We ran DFT-r2SCAN on an yttrium–hydrogen defect pair (Y_Zr–H_i) in ZrSiO4 (zirconium silicate) in No. 141 (charge 0, C1 symmetry, atom: the defect's H, with 1 O as neighbours) (remark: the structure may be metastable in r2SCAN) and found that its H···O distance to the nearest acceptor that the O–H bond points toward is 1.88 angstrom, its R(O···O) to the nearest acceptor faced by the O–H group is 2.86 angstrom and its angle at H between the donor O and the nearest acceptor (O) that the O-H group faces is 167 deg.